Al3Cm3Si3O12N2 [C2] was studied in DFT-r2SCAN, where its total magnetic moment equals 7 μB per formula unit and its μ_0M_s equals 0.31 T.

Cs3Cm(PO4)2 [P-3m1] was studied in DFT-r2SCAN, where its total magnetic moment equals 0.00 μB per formula unit.

CmAlH6 [R-3m] was studied in DFT-r2SCAN, where its total magnetic moment equals 0.00 μB per formula unit.

Within DFT-r2SCAN, Ba2CmO4 [Pbam] is found to have a total magnetic moment of 0.00 μB per formula unit.

Bi2CmTiNbO9 [P21] was studied in DFT-r2SCAN, where its total magnetic moment equals 0.00 μB per formula unit.

CmPtP [P-6m2] was studied in DFT-r2SCAN, where its total magnetic moment equals 7.17 μB per formula unit, its μ_0M_s equals 1.40 T and its spin polarisation at the Fermi level equals 39 %.

AuCm3O6 [P-1] was studied in DFT-r2SCAN, where its total magnetic moment equals 0.00 μB per formula unit.

Cs2NaCmI6 [Fm-3m] was studied in r2SCAN+rVV10, where its total magnetic moment equals 7 μB per formula unit and its μ_0M_s equals 0.18 T.

Within DFT-r2SCAN, Pd2Cm2O7 [Fd-3m] is found to have a total magnetic moment of 0.00 μB per formula unit.

GdCo2CmO6 [Pmc21] was studied in r2SCAN+U, where its total magnetic moment equals 0.00 μB per formula unit.

K5CmMo4O16 [P2/m] was studied in DFT-r2SCAN, where its total magnetic moment equals 7 μB per formula unit and its μ_0M_s equals 0.19 T.

Within DFT-r2SCAN, ZnCm2TiO6 [P21/c] is found to have a total magnetic moment of 0.00 μB per formula unit.

NiCmO3 [Pnma] was studied in r2SCAN+U, where its total magnetic moment equals 8 μB per formula unit, its μ_0M_s equals 1.67 T and its spin polarisation at the Fermi level equals 100 %.

Within r2SCAN+rVV10, Cs2LiCmCl6 [Fm-3m] is found to have a total magnetic moment of 7 μB per formula unit and a μ_0M_s of 0.28 T.

Within DFT-r2SCAN, Li7CmO6 [P1] is found to have a total magnetic moment of 5 μB per formula unit and a μ_0M_s of 0.41 T.

Within r2SCAN+U, Sr2MnCmO6 [P21/c] is found to have a total magnetic moment of 9 μB per formula unit, a μ_0M_s of 0.79 T and a spin polarisation at the Fermi level of 100 %.

Within r2SCAN+U, RaMn2Cm2O7 [I4/mmm] is found to have a total magnetic moment of 0.00 μB per formula unit.

Cm3ReN6 [Cmc21] was studied in DFT-r2SCAN, where its total magnetic moment equals 19 μB per formula unit, its μ_0M_s equals 1.48 T and its spin polarisation at the Fermi level equals 100 %.

Cm4Zr3TiO14 [R-3m] was studied in DFT-r2SCAN, where its total magnetic moment equals 0.00 μB per formula unit.

Within DFT-r2SCAN, KCmO2 [R-3m] is found to have a total magnetic moment of 0.00 μB per formula unit.

Within DFT-r2SCAN, Gd3Cu2CmO8 [P4mm] is found to have a total magnetic moment of 0.00 μB per formula unit.

Within DFT-r2SCAN, SrCmN2 [R-3m] is found to have a total magnetic moment of 6 μB per formula unit, a μ_0M_s of 1.04 T and a spin polarisation at the Fermi level of 100 %.

Within DFT-r2SCAN, YCmZr2O7 [Imma] is found to have a total magnetic moment of 0.00 μB per formula unit.

Within r2SCAN+U, YFe2CmO6 [Pmc21] is found to have a total magnetic moment of 0.00 μB per formula unit.